Calculations on CdMgTe2 (P-4m2) with PET-OMAD-S (machine-learned potential) yield a formation energy of -0.6 eV per atom.
Calculations on HZO (R3̄m, #166) with SevenNet-l3i5 (machine-learned potential) yield a formation energy of -3.4 eV per atom.